Calculated properties

[HSE06] PtAu₅Cu₆ [Immm, no. 71], neutral Cu vacancy defect (next to 6 Au, 4 Cu and 2 Pt), 36-atom cell, μ_i = μ_i(pure element) (remark: doubtful: it includes the strain energy of another functional's geometry): formation energy = 0.92 eV
[r2SCAN+SOC] Pd₃Cu₃Sn₂ [Pmm2, no. 25], neutral Pd vacancy defect (site 2 of 2), 32-atom cell, μ_i = μ_i(pure element) (remark: doubtful: it includes the strain energy of another functional's geometry): formation energy = 1.02 eV
[r2SCAN+SOC] Y₂HfPt₃Si₄ [P4̄m2, no. 115], neutral native Hf interstitial, 30-atom cell, μ_i = μ_i(pure element) (remark: doubtful: it includes the strain energy of another functional's geometry): formation energy = 3.21 eV
[PBEsol] Y4Sc3InN8 [R3m], neutral N vacancy (site 5 of 8), 48-atom cell, from the pure elements: formation energy = 3.29 eV
[r2SCAN+SOC] LaIr₂Ge₂ [P4/nmm, no. 129], neutral Ge vacancy defect (5-fold site), 30-atom cell, μ_i = μ_i(pure element): formation energy = 3.56 eV
[r2SCAN] Sr₃AlO [Pm3̄m, no. 221], neutral O vacancy defect, 40-atom cell, μ_i = μ_i(pure element) (remark: doubtful): formation energy = 6.60 eV
[r2SCAN] gallium antimonide [P4₂/mnm, no. 136], neutral Ga-on-Sb antisite defect, in the gallium-rich limit, using a cell of 32 atoms (remark: doubtful): formation energy = 0.94 eV
[BEEF-vdW] Pb₃SnSe₄ [Pmn2₁, no. 31], neutral Pb-on-Se antisite defect (site 3 of 3), 32-atom cell, μ_i = μ_i(pure element) (remark: doubtful: it includes the strain energy of another functional's geometry): formation energy = 2.58 eV
[PBEsol] ordered Ge₀.₇₅Si₀.₂₅ [R3m, no. 160], neutral Ge vacancy defect (site 3 of 6), in the germanium-rich limit, using a cell of 72 atoms (remark: doubtful): formation energy = 2.43 eV
[rMS-RPBEl] Sc₂ZrAlC [P4/mmm, no. 123], neutral Zr vacancy defect, 30-atom cell, μ_i = μ_i(pure element) (remark: doubtful: it includes the strain energy of another functional's geometry): formation energy = 3.24 eV
[PBEsol] Ca4Sb2S [I-42d], neutral Ca vacancy, 28-atom cell, from the pure elements: formation energy = 3.00 eV
[r2SCAN+D3(BJ)] Hf₄ZrSSe₉ [P3m1, no. 156], neutral Se vacancy defect (site 3 of 9), 45-atom cell, μ_i = μ_i(pure element): formation energy = 4.14 eV